Computed values

stage-1 LiC6, (10-10)-oriented surface, 3.7 Å thick film by r²SCAN → density of electronic states g(E) within roughly 0.2 eV on either side of the Fermi level 0.164 states/eV per atom
Ba2N in R-3m, (11-20)-oriented surface, 8.1 Å thick film by r2SCAN+D3(BJ)+SOC → density of electronic states g(E) within roughly 0.2 eV on either side of the Fermi level 0.378 states/eV per atom
Sb4As3Br3 in C2/m, sheet, 2 layers by optB86b-vdW → density of electronic states g(E) within roughly 0.2 eV on either side of the Fermi level 0.137 states/eV per atom
ordered InSbSe1.5Te1.5 in Cm, sheet, 2 layers thick by LDA (remark: doubtful) → density of electronic states g(E) within roughly 0.2 eV on either side of the Fermi level 0.063 states/eV per atom
TiPtSi2 in Pmn2_1, (100)-oriented surface, 5.4 Å thick film by GGA-PBE → density of electronic states g(E) within roughly 0.2 eV on either side of the Fermi level 0.946 states/eV per atom
NbSe2 in P63/mmc, sheet, 1 layer by LDA → density of electronic states g(E) within roughly 0.2 eV on either side of the Fermi level 0.889 states/eV per atom
TiNbAl4 in Amm2, (010)-oriented surface, 3.9 Å thick film by revPBE → density of electronic states g(E) within roughly 0.2 eV on either side of the Fermi level 0.953 states/eV per atom
hexagonal close-packed Rh, (10-11)-oriented surface, 6.2 Å thick film by GGA-PBE → density of electronic states g(E) within roughly 0.2 eV on either side of the Fermi level 1.775 states/eV per atom
AlCu in R-3m, (10-11) surface, 7.2 Å film by r²SCAN (remark: doubtful) → density of electronic states g(E) within roughly 0.2 eV on either side of the Fermi level 0.322 states/eV per atom
Mg3Au in P6_3/mmc by LDA → density of electronic states g(E) within roughly 0.2 eV on either side of the Fermi level 0.282 states/eV per atom
Ti2Cl3Br3 in R3, sheet, 1 layer by PBE+D3(BJ) → density of electronic states g(E) within roughly 0.2 eV on either side of the Fermi level 0.744 states/eV per atom, spin polarization P close to the Fermi level 100 %, maximum local spin moment 0.772 μ_B
YAuPb, (110) film, thickness ≈ 10 Å, Ir substituted for the outermost Au by GGA-PBEsol → density of electronic states g(E) within roughly 0.2 eV on either side of the Fermi level 0.570 states/eV per atom
ordered NiGe0.5Si0.5 in P2_1/m, (010)-oriented surface, 10.1 Å thick film by LDA → density of electronic states g(E) within roughly 0.2 eV on either side of the Fermi level 0.389 states/eV per atom
Li2CaSi in P4/mmm by PBEsol+D3(BJ) (remark: doubtful) → density of electronic states g(E) within roughly 0.2 eV on either side of the Fermi level 0.673 states/eV per atom
CoNiGeSi, (001) film, ≈9-Å-thick layer with the outermost Co substituted by Ru, indices in the ordered crystal's lattice basis by r²SCAN → density of electronic states g(E) within roughly 0.2 eV on either side of the Fermi level 0.373 states/eV per atom
ThAgPO, (100) film, ≈8-Å-thick layer with the outermost Th substituted by Sn, indices in the ordered crystal's lattice basis by GGA-PBEsol → density of electronic states g(E) within roughly 0.2 eV on either side of the Fermi level 0.608 states/eV per atom